crystal	symmetry	system	functional	ρ(300 K) [uOhm cm]
AuPd₃	I4/mmm	in the unit cell of AuCu₃	r2SCAN	5.5